First-principles data

Within WC, rhombohedral Cd1 In2 O6 Si1 (R3) (remark: doubtful: it includes the strain energy of another functional's geometry) is found to have a ΔH_f of -1.79 eV per atom.
orthorhombic Au1 Mg1 Rb1 Se2 (Cmme) was studied in GGA-PBEsol, where its ΔH_f equals -0.92 eV per atom.
orthorhombic Al6 Co1 Ir2 Nb1 Ti2 (Amm2) was studied in OFR2, where its ΔH_f equals -0.62 eV per atom.
Within PET-OMat-S (machine-learned potential), NbOsAs (F-43m) is found to have a ΔH_f of -0.27 eV per atom.
cubic Li1 Na2 Sb1 (F-43m) was studied in optB88-vdW, where its ΔH_f equals -0.53 eV per atom.
BaSn3O4 (P-62c) was studied in PBEsol+D3(BJ) (remark: doubtful: it includes the strain energy of another functional's geometry), where its ΔH_f equals -1.85 eV per atom.
Within vdW-DF-C09, monoclinic Pt1 Sn1 Te6 Zr1 (Cm) is found to have a ΔH_f of -0.40 eV per atom.
Within r²SCAN, monoclinic As1 Bi2 Sb1 Y4 (P2/m) is found to have a ΔH_f of -1.36 eV per atom.
tetragonal Hf1 Mo1 Ti1 Zn1 (P4mm) was studied in r²SCAN, where its ΔH_f equals -0.19 eV per atom.
tetragonal Cu1 Mo1 Nb1 (P4/nmm) was studied in PET-OMat-S (machine-learned potential), where its ΔH_f equals 0.05 eV per atom.
Within LDA, rhombohedral As2 Cs1 K2 Rb1 Zn1 (R3m) is found to have a ΔH_f of -0.44 eV per atom.
tetragonal Lu1 Se8 V2 Y1 (I-4) was studied in HSE06, where its ΔH_f equals -1.01 eV per atom.
Within LDA, monoclinic La1 S4 Tl2 Y1 (P2/m) (remark: doubtful: it includes the strain energy of another functional's geometry) is found to have a ΔH_f of -1.54 eV per atom.
CuGe4S2Se3 (R3m) was studied in HSE06, where its ΔH_f equals -0.15 eV per atom.
hexagonal As1 Bi1 Ca2 Cu2 (P-6m2) was studied in GGA-PBEsol, where its ΔH_f equals -0.61 eV per atom.
orthorhombic C1 N1 Zr2 (Pmma) was studied in SevenNet-0 (machine-learned potential), where its ΔH_f equals -1.22 eV per atom.
tetragonal Cu1 Mg4 Si1 (I422) was studied in GGA-PBEsol, where its ΔH_f equals -0.09 eV per atom.
Within LAK, tetragonal As1 Ga1 Ni5 (P4/mmm) is found to have a ΔH_f of -0.22 eV per atom.
Within r²SCAN, Ga2In2BN5 (Imm2) is found to have a ΔH_f of -0.22 eV per atom.
rhombohedral Nb1 Se6 Sn1 Zr1 (R3) was studied in HSE06 (remark: doubtful: it includes the strain energy of another functional's geometry), where its ΔH_f equals -0.88 eV per atom.
Ta2MoPt (Fm-3m) was studied in LAK, where its ΔH_f equals -0.33 eV per atom.
orthorhombic Hg3 Mg1 S3 Te1 (Pmn2_1) was studied in GGA-PBEsol, where its ΔH_f equals -0.44 eV per atom.
orthorhombic Al2 Au1 Ga1 La1 (Imm2) was studied in LDA (remark: doubtful: it includes the strain energy of another functional's geometry), where its ΔH_f equals -0.68 eV per atom.
Within OFR2, Zr3Rh2PdAl3 (P-62m) is found to have a ΔH_f of -0.85 eV per atom.